DFT results

At the HSE level, zircon-type ScVO4 (space group I41/amd) shows a BTE-calculated κ_latt in the direction of easiest heat flow at 300 K (DFT-HSE06) of 3.54 W/mK. At the HSE level, cubic Co4CuInSe8 (space group F-43m, #216) shows a BTE-calculated κ_latt in the direction of easiest heat flow at 300 K (DFT-HSE06) of 9.60 W/mK.